| crystal | symmetry | theory | result |
|---|---|---|---|
| Cu5Ga2Al3O10 (copper gallium aluminum oxide) | R-3m | an optimally tuned hybrid (PBE-based, with a spin-orbit correction) | calculated direct–fundamental bandgap difference (optimally tuned hybrid functional) 0.96 eV |
| Pb2ZrTiO6 (lead zirconium titanium oxide) | P4mm | r2SCAN | net magnetic moment μ 0.0 μB/atom |
| Cu2Be4SiO8 | P42/mcm | r2SCAN+U | modulus of rigidity 78 GPa; Young's modulus E 205 GPa |
| Y2Ru3Ge | R-3m | Meep, on r2SCAN | extinction ratio of the wire-grid polariser at a wavelength of 365 nm 28.4 dB; pass-axis transmittance of the wire grid at 365 nm 66 % |